First-principles data

At the ωB97M-V/C-PCM//B3LYP-D4 with no outer waters and a literature proton hydration energy level, the aqueous half-reaction [CeO(H2O)6]²⁺ + e⁻ ⇌ [Ce(OH)2(H2O)5]⁺ (remark: the same calculation in ωB97M-V/SMD missed its lab check) shows a standard reduction potential vs SHE of 1.09 V.
At the r2SCAN-D4/SMD//B3LYP-D4 with 12 explicit outer waters level, the aqueous half-reaction [RuOF3(OH)(H2O)] + 2 H⁺ + 2 e⁻ ⇌ [RuF3(OH)(H2O)2] (remark: the method's mean absolute error on like measurements is 0.30 V; a closed shell was kept, though an open one is lower) shows a standard reduction potential vs SHE of 1.35 V.
According to DLPNO-CCSD(T)/CBS//B3LYP-D4 plus ωB97M-V/SMD solvation with no outer waters, the electrode reaction [Au(OH)4]⁻ + 2 H⁺ + 2 e⁻ = [Au(OH)2]⁻ + 2 H2O in water (remark: the same calculation in ωB97M-V/SMD missed its lab check; the method's mean absolute error on like measurements is 0.29 V) has a standard reduction potential vs SHE of 1.22 V.
At the r2SCAN-D4/SMD//B3LYP-D4 with no outer waters level, the aqueous half-reaction [SbCl(OH)5]⁻ + 2 H⁺ + 2 e⁻ ⇌ [SbCl(OH)3]⁻ + 2 H2O (remark: the same calculation in ωB97M-V/SMD missed its lab check; the method's mean absolute error on like measurements is 0.26 V) shows a standard reduction potential vs SHE of 0.51 V.
According to ωB97M-V/SMD//B3LYP-D4 with no outer waters, the aqueous half-reaction [Ni(OH)(H2O)5]²⁺ + H⁺ + e⁻ ⇌ [Ni(H2O)6]²⁺ (remark: this method missed its lab check; the method's mean absolute error on like measurements is 0.49 V; a ligand is largely a radical, so the oxidation state is only formal) has a standard reduction potential vs SHE of 2.82 V.
According to ωB97M-V/C-PCM//B3LYP-D4 with no outer waters and a literature proton hydration energy, the aqueous half-reaction [RuO4] + e⁻ ⇌ [RuO4]⁻ (remark: the same calculation in ωB97M-V/SMD missed its lab check) has a standard reduction potential vs SHE of 1.53 V.
According to LC-ωPBE-D3(BJ)/SMD//B3LYP-D4 with no outer waters and a literature proton hydration energy, the aqueous half-reaction [RuF3(OH)2(H2O)]⁻ + e⁻ ⇌ [RuF3(OH)2(H2O)]²⁻ (remark: the same calculation in ωB97M-V/SMD missed its lab check; the method's mean absolute error on like measurements is 0.44 V) has a standard reduction potential vs SHE of -0.27 V.
At the LC-ωPBE-D3(BJ)/SMD//B3LYP-D4 with no outer waters and a literature proton hydration energy level, the half-reaction [Sb(OH)4(H2O)2]⁺(aq) + 2 e⁻ → [Sb(OH)4]⁻(aq) + 2 H2O (remark: the same calculation in ωB97M-V/SMD missed its lab check; the method's mean absolute error on like measurements is 0.44 V) shows a standard reduction potential vs SHE of 0.33 V.
According to PBE0-D3(BJ)/SMD//B3LYP-D4 with 12 explicit outer waters, the aqueous half-reaction [MoF4(H2O)2] + e⁻ ⇌ [MoF4(H2O)2]⁻ (remark: the method's mean absolute error on like measurements is 0.19 V) has a standard reduction potential vs SHE of -0.07 V.
According to PBE0-D3(BJ)/SMD//B3LYP-D4 with no outer waters and a literature proton hydration energy, the aqueous half-reaction [Ru(HO2)2(H2O)4]²⁺ + e⁻ ⇌ [Ru(HO2)2(H2O)4]⁺ (ligand, in any protonation state: peroxide) (remark: the same calculation in ωB97M-V/SMD missed its lab check; the method's mean absolute error on like measurements is 0.38 V) has a standard reduction potential vs SHE of 1.13 V.
At the LC-ωPBE-D3(BJ)/SMD//B3LYP-D4 with no outer waters and a literature proton hydration energy level, the aqueous half-reaction [VOCl2(H2O)3]⁺ + e⁻ ⇌ [VOCl2(H2O)3] (remark: the same calculation in ωB97M-V/SMD missed its lab check; the method's mean absolute error on like measurements is 0.44 V) shows a standard reduction potential vs SHE of 2.22 V.
According to ωB97M-V/SMD//B3LYP-D4 with 12 explicit outer waters, the aqueous half-reaction [MoO2(OH)2(H2O)] + H⁺ + e⁻ ⇌ [MoO(OH)3(H2O)] (remark: the method's mean absolute error on like measurements is 0.19 V) has a standard reduction potential vs SHE of 0.40 V.
At the PBE0-D3(BJ)/SMD//B3LYP-D4 with no outer waters level, the electrode reaction [SnF(OH)4(H2O)]⁻ + 2 H⁺ + 2 e⁻ = [SnF(OH)2]⁻ + 3 H2O in water (remark: the same calculation in ωB97M-V/SMD missed its lab check; the method's mean absolute error on like measurements is 0.38 V) shows a standard reduction potential vs SHE of 0.34 V.
At the r2SCAN-D4/SMD//B3LYP-D4 with 12 explicit outer waters level, the aqueous half-reaction [Ru(OH)4(H2O)2] + e⁻ ⇌ [Ru(OH)4(H2O)2]⁻ (remark: the method's mean absolute error on like measurements is 0.30 V) shows a standard reduction potential vs SHE of -0.27 V.
At the PBE0-D3(BJ)/SMD//B3LYP-D4 with 12 explicit outer waters level, the aqueous half-reaction [Mn(OH)4(H2O)2]⁻ + e⁻ ⇌ [Mn(OH)4]²⁻ + 2 H2O (remark: the method's mean absolute error on like measurements is 0.19 V) shows a standard reduction potential vs SHE of -0.13 V.
According to PBE0-D3(BJ)/SMD//B3LYP-D4 with 12 explicit outer waters, the aqueous half-reaction [SnF2(OH)2(H2O)2] + 2 e⁻ ⇌ [SnF2(OH)2]²⁻ + 2 H2O (remark: the method's mean absolute error on like measurements is 0.19 V) has a standard reduction potential vs SHE of -0.24 V.
According to ωB97M-V/SMD//B3LYP-D4 with 12 explicit outer waters, the aqueous half-reaction [AsO2(OH)2]⁻ + 2 H⁺ + 2 e⁻ ⇌ [AsO(OH)2]⁻ + H2O (remark: the method's mean absolute error on like measurements is 0.19 V) has a standard reduction potential vs SHE of 0.28 V.
According to ωB97M-V/C-PCM//B3LYP-D4 with no outer waters and a literature proton hydration energy, the aqueous half-reaction [Cu(CH3S)(H2O)4]⁺ + e⁻ ⇌ [Cu(CH3S)(H2O)2] + 2 H2O (ligand, in any protonation state: methanethiolate) (remark: the same calculation in ωB97M-V/SMD missed its lab check) has a standard reduction potential vs SHE of 0.85 V.
According to ωB97M-V/SMD//B3LYP-D4 with 12 explicit outer waters, the aqueous half-reaction [MoO(OH)2(H2O)3]⁺ + e⁻ ⇌ [Mo(OH)4(H2O)2] (remark: the method's mean absolute error on like measurements is 0.19 V) has a standard reduction potential vs SHE of -0.33 V.
According to r2SCAN-D4/SMD//B3LYP-D4 with no outer waters, the aqueous half-reaction [WO4]²⁻ + 2 H2O + H⁺ + e⁻ ⇌ [WO(OH)5]²⁻ (remark: the same calculation in ωB97M-V/SMD missed its lab check; the method's mean absolute error on like measurements is 0.26 V) has a standard reduction potential vs SHE of -1.47 V.
According to ωB97M-V/C-PCM//B3LYP-D4 with no outer waters and a literature proton hydration energy, the aqueous half-reaction [Co(C2H3O2)(H2O)5]²⁺ + e⁻ ⇌ [Co(C2H3O2)(H2O)5]⁺ (ligand, in any protonation state: acetate) (remark: the same calculation in ωB97M-V/SMD missed its lab check) has a standard reduction potential vs SHE of 2.69 V.
According to ωB97M-V/C-PCM//B3LYP-D4 with no outer waters and a literature proton hydration energy, the aqueous half-reaction [FeF(H2O)5]²⁺ + e⁻ ⇌ [FeF(H2O)5]⁺ (remark: the same calculation in ωB97M-V/SMD missed its lab check) has a standard reduction potential vs SHE of 1.73 V.
At the ωB97M-V/C-PCM//B3LYP-D4 with no outer waters level, the aqueous half-reaction [Ir(OH)6]²⁻ + H⁺ + e⁻ ⇌ [Ir(OH)5(H2O)]²⁻ (remark: the same calculation in ωB97M-V/SMD missed its lab check) shows a standard reduction potential vs SHE of 0.05 V.
At the r2SCAN-D4/SMD//B3LYP-D4 with 12 explicit outer waters level, the aqueous half-reaction [Ir(NH3)(H2O)5]⁴⁺ + e⁻ ⇌ [Ir(NH3)(H2O)5]³⁺ (remark: the method's mean absolute error on like measurements is 0.30 V) shows a standard reduction potential vs SHE of 1.26 V.